First-principles data

Q: What does hybrid DFT (HSE06) give for the $\mathrm{S_{O}}$–$\mathrm{Ti_{Ga}}$ center in monoclinic gallium oxide (remark: S_O–Ti_Ga(+5) may not be converged)?
A: The (+5/+3) thermodynamic transition level above the valence band edge is 0.97 eV and the (+5/+3) thermodynamic transition level below the conduction band edge is 3.22 eV.